First-principles data

Calculations on AgLi4NBr2 [R-3m] with LDA yield a mean electron mass of 0.23 m_e.
Calculations on Au2SnS3 [Cc] with PBEsol yield a mean distance from the Sn site to its 4 nearest neighbours of 2.487 Å.